Calculated properties

Task: estimate the RPBE//rev-vdW-DF2 result for the process Hf(NH)Cl2(a) → Hf(HCl)NCl(a) at the Hf/N-terminated HfN(100) surface.
Answer: ETS − EIS, with the adsorbed reactant as initial state 2.84 eV

Task: estimate the r2SCAN+rVV10//rev-vdW-DF2 result for the reaction Al(iPr-amd)I* → AlI* + iPr-amd* on Al/Cu-terminated η2-CuAl(001) (axes b < c < a) (iPr-amd: N,N'-diisopropylacetamidinate) (remark: the same calculation in rev-vdW-DF2 missed its lab check).
Answer: ETS − EIS, with the adsorbed reactant as initial state 1.31 eV

Q: What does optB88-vdW//rev-vdW-DF2 give for the reaction CH* → C* + H* on Al-terminated Al3Ti(110) precovered with 10.7 C per nm² (1.4 nm² cell) (remark: the same calculation in rev-vdW-DF2 missed its lab check on clean surfaces' barriers; the surface itself rearranges; the layer rearranges into a lower form than its reference; an adsorbed state may be short-lived; the layer has a lower arrangement that the search missed; counts from the reactant's rearranged layer; may include a further rebuilding of the surface)?
A: The ETS − EIS, with the adsorbed reactant as initial state is 1.32 eV.

Task: estimate the r2SCAN+rVV10//rev-vdW-DF2 result for the dissociation step *Ir(C2H4)2 → *Ir(C2H4) + *C2H4 on the (100) facet of Ir (remark: the same calculation in rev-vdW-DF2 missed its lab check; a bond is so stretched that an adsorbate may be little more than its pieces).
Answer: ETS − EIS, with the adsorbed reactant as initial state 0.20 eV

Q: What does RPBE//rev-vdW-DF2 give for the reaction MoH2Cp2* → MoHCp2* + H* on Mo(110) precovered with 11.4 O per nm² (1.75 nm² cell) (remark: an adsorbate's ring lies on the surface, and has nearly left its metal; the layer has a lower arrangement that the search missed; the barrier may be far too high, as the path may not begin at the reactant's lowest pose; the layer rearranges into a higher form than its reference, and a lower one may exist; only an estimate, as no saddle converged; the reactant is unbound in this method, so this means little)?
A: The ETS − EIS, with the adsorbed reactant as initial state is 0.89 eV.

Q: What does RPBE//rev-vdW-DF2 give for the reaction Ni(tmeda)Cl2* → NiCl2* + tmeda* on Al/Ni-terminated NiAl(110) precovered with 3.0 CH3CH(CH2)CH3 per nm² (1.64 nm² cell, tmeda: tetramethylethylenediamine) (remark: the path may rise further; only an estimate, as no saddle converged; may be bound too weakly, as this method favours another spin; the reactant is unbound in this method, so this means little)?
A: The ETS − EIS, with the adsorbed reactant as initial state is 1.28 eV.

Q: What does r2SCAN+rVV10//rev-vdW-DF2 give for the reaction Rh(C2H4)2(acac)* → Rh(C2H4)2* + acac* on Rh(111) precovered with 15.9 Zn per nm² (1.57 nm² cell, acac: acetylacetonate) (remark: the same calculation in rev-vdW-DF2 missed its lab check on clean surfaces' barriers; DFT didn't follow the whole path; the slab's lower magnetic state isn't used)?
A: The ETS − EIS, with the adsorbed reactant as initial state is 0.43 eV and the saddle-point energy with respect to the gaseous reactant is -0.58 eV.

Q: What does r2SCAN+rVV10//rev-vdW-DF2 give for the reaction Zr(N(CH3)2)3(Cp)* → Zr(N(CH3)2)2(Cp)* + N(CH3)2* on Si-terminated ZrSi2(021) (axes c < a < b) (remark: the same calculation in rev-vdW-DF2 missed its lab check)?
A: The ETS − EIS, with the adsorbed reactant as initial state is 0.39 eV and the saddle-point energy with respect to the gaseous reactant is -1.13 eV.

Task: estimate the RPBE//rev-vdW-DF2 result for the HfSi(210) surface reaction SiCl3* → SiCl2* + Cl* (Si-terminated slab, cell edges b < c < a).
Answer: ETS − EIS, with the adsorbed reactant as initial state 0.07 eV

Q: What does r2SCAN+rVV10//rev-vdW-DF2 give for the reaction Ni(PF3)* → Ni* + PF3* on Ni-terminated δ-Ni2Si(100) (axes b < a < c) precovered with 8.6 SiCl per nm² (1.05 nm² cell) (remark: the same calculation in rev-vdW-DF2 missed its lab check on clean surfaces' barriers; the layer rearranges into a higher form than its reference, and a lower one may exist; the layer has a lower arrangement that the search missed)?
A: The ETS − EIS, with the adsorbed reactant as initial state is 0.48 eV.

Task: estimate the rev-vdW-DF2 result for H2* → 2 H* on Al-terminated RuAl(100) at 5.6 I nm⁻² precoverage (1.07 nm² cell) (remark: this method missed its lab check on clean surfaces' barriers; a stray imaginary mode, so a lower structure may lie near).
Answer: ETS − EIS, with the adsorbed reactant as initial state 0.92 eV

Q: What does RPBE//rev-vdW-DF2 give for the surface reaction Ti(CH3CH(CH3)O)4(a) → Ti(CH3CH(CH3)O)3(a) + CH3CH(CH3)O(a) on Si-terminated C54-TiSi2(111) with a preadsorbed Cl density of 7.7 nm⁻² (1.82 nm² cell) (remark: the surface itself rearranges; an adsorbed state may be short-lived; the layer rearranges into a higher form than its reference, and a lower one may exist; may include a further rebuilding of the surface; the reactant is unbound in this method, so this means little)?
A: The ETS − EIS, with the adsorbed reactant as initial state is 3.44 eV.

Q: What does rev-vdW-DF2 give for the elementary step CH2C* → CHC* + H* at the Si/Ti-terminated (0001) surface of Ti5Si3 (remark: this method missed its lab check; the program warned about an electronic state; an adsorbed atom has sunk below the surface)?
A: The ETS − EIS, with the adsorbed reactant as initial state is 0.53 eV.

Task: estimate the rev-vdW-DF2 result for the reaction Ti(N(CH3)2)3Cp(NH)* → Ti(HN(CH3)2)(N(CH3)2)2CpN* on N/Ti-terminated TiN(100) (remark: this method missed its lab check; only an estimate, as no saddle converged; further bonds break past the saddle).
Answer: ETS − EIS, with the adsorbed reactant as initial state 1.07 eV

Q: What does rev-vdW-DF2 give for the reaction SiH3N(C(CH3)(NCH(CH3)2))(CH(CH3)2)* → iPr-amd* + SiH3* on Ni/Si-terminated NiSi(111) (iPr-amd: N,N'-diisopropylacetamidinate) (remark: this method missed its lab check; a lower, chelated state may have been missed)?
A: The ETS − EIS, with the adsorbed reactant as initial state is 0.75 eV.

Task: estimate the optB88-vdW//rev-vdW-DF2 result for the reaction SiH4* → SiH3* + H* on Si-terminated PtSi(011) (axes b < a < c) precovered with 17.7 Pt per nm² (1.58 nm² cell) (remark: the same calculation in rev-vdW-DF2 missed its lab check on clean surfaces' barriers; an adsorbed state may be short-lived; it may split as it lands; the saddle has no imaginary mode on a rigid slab).
Answer: ETS − EIS, with the adsorbed reactant as initial state 0.11 eV